Calculated properties

Calculations on As_Ge in half-Heusler VCoGe (1 out of 8) with PBEsol (remark: doubtful) yield a total magnetization of the cell of 0.126 μ_B and a maximum local spin moment of 0.024 μ_B.
Calculations on Fe_In in chalcopyrite CuInTe₂ (1 out of 8) with r2SCAN yield a total magnetization of the cell of 5 μ_B and a maximum local spin moment of 3.612 μ_B.
With DD-r2SCANH, we obtain for V_Zn× (next to 4 S) in monoclinic Mg₂Zn₃S₄Se in No. 8 (30 atoms per supercell) (remark: doubtful) a total magnetization of the cell of 2 μ_B.
Calculations on V_Br× in orthorhombic BaClBr in No. 62 (24 atoms per supercell) with PBEsol yield a total magnetization of the cell of 1 μ_B and a maximum local spin moment of 0.045 μ_B.
Calculations on N_C in tetragonal TiSiC₂ in No. 115 (1 out of 16) with optB88-vdW (remark: doubtful) yield a total magnetization of the cell of 0.005 μ_B and a maximum local spin moment of 0.000 μ_B.
With LDA, we obtain for In_Si in monoclinic Li₄Ca₂MgSi₂N₆ in No. 12 (1 out of 4) (remark: doubtful) a total magnetization of the cell of 0.485 μ_B and a maximum local spin moment of 0.069 μ_B.
Calculations on Rh_Zn in chalcopyrite ZnSiP₂ in No. 122 (1 out of 8) with PBEsol (remark: doubtful) yield a total magnetization of the cell of 0.202 μ_B and a maximum local spin moment of 0.053 μ_B.
Calculations on Zn substituting for In (site 1 of 2) in In2Al5As7 in R3m (1 in 6) with HSE06 (remark: doubtful) yield a total magnetization of the cell of 0.000 μ_B and a maximum local spin moment of 0.000 μ_B.
With r2SCAN, we obtain for a neutral Al-on-Sb antisite in Ga3AlP3Sb in Pmm2 (32-atom cell) (remark: doubtful: the moment doesn't fit the electron count, so bands are partly filled on this k-mesh) a total magnetization of the cell of 0.667 μ_B and a maximum local spin moment of 0.080 μ_B.
Calculations on C_O (next to 4 Ca) in cubic Ca₂Ta₂O₇ in No. 227 (1 out of 28) with r2SCAN yield a total magnetization of the cell of 2 μ_B.
With r2SCAN, we obtain for Ti substituting for Sc in ScZr2In3 in Cmmm (1 in 6) (remark: doubtful) a total magnetization of the cell of 4.596 μ_B.
Calculations on S_Sb× (site 3 of 3) in trigonal SbS in No. 164 (36 atoms per supercell) with LDA (remark: doubtful) yield a total magnetization of the cell of 0.000 μ_B and a maximum local spin moment of 0.000 μ_B.